Calculated properties

With transition-state theory on RPBE//r2SCAN+rVV10, we obtain for the reaction O-Si(OEt)3* + H2O → O-Si(OH)(OEt)2* + EtOH (co-reactant's ligand exchange; following O-H* + Si(OEt)4 → O-Si(OEt)3* + EtOH; the grafted Si is bonded to two O of the surface) on monoclinic HfO$_{2}$(-111) ALD starting surface with 2.3 terminal hydroxyls and 2.3 bridging hydroxyls (OH) per nm² (cell cross-section 1.31 nm² parallel to the surface) (remark: r2SCAN+rVV10 missed its lab check on barriers; a higher saddle may lie on the way; the barrier may be largely the molecule's release from another site) a base-10 logarithm of the per-site rate (s⁻¹, per free site) of barrier crossing from the gas at 1 Torr and 300 °C of -6.0, a base-10 logarithm of the per-site rate (s⁻¹, per free site) of barrier crossing from the gas at 1 Torr and 400 °C of -4.9, a common logarithm of the rate constant in s⁻¹ for the adsorbed reactant to cross the barrier at 100 °C of -6.3, a common logarithm of the rate constant in s⁻¹ for the adsorbed reactant to cross the barrier at 200 °C of -2.2, a common logarithm of the rate constant in s⁻¹ for the adsorbed reactant to cross the barrier at 300 °C of 0.4 and a common logarithm of the rate constant in s⁻¹ for the adsorbed reactant to cross the barrier at 400 °C of 2.3.
With r2SCAN on HSE06 geometries, we obtain for the carbon–zirconium complex (CO–ZrSi) in α-quartz SiO$_{2}$ in P3$_{2}$21, no. 154 (charge +1, spin 1/2, about C1 symmetry, nucleus: O with 2 Si at 1.60 to 1.62 Å, 2.88 Å from the atom with the most spin) (remark: a lower, rearranged state exists) a nuclear quadrupole coupling constant of ¹⁷O of -4.87 MHz and a net spin within the atom's Voronoi cell of 0.022 electrons.